Calculated properties

Crystal & Symmetry & Method & Net moment [μB/atom] \\
\hline
BaAuBi & P4/nmm & r²SCAN+rVV10 & 0.00 \\
Sr2LaVO6 & Cmc2_1 & r2SCAN meta-GGA & 0.00 \\
InGeTaO6 & P312 & r2SCAN meta-GGA & 0.00 \\
Co2P-type MnFeP & - & DFT (PBE) & 0.80 \\
Li2PbMoO6 & R3 & r²SCAN+rVV10 & 0.00 \\
BaAl2O4 (barium aluminate) & P6_322 & r2SCAN meta-GGA & 0.00 \\
ZnRh2Se4 & Fd-3m & DFT (PBEsol) & 0.00 \\
1T-Lu2CCl2 & - & r²SCAN+rVV10 & 0.00 \\